Calculations on Pb2SnO4 (lead-tin yellow type I) (space group Pnma) with SCAN+rVV10 (remark: doubtful: it includes the strain energy of another functional's geometry) yield a formation energy per atom of -1.32 eV atom⁻¹.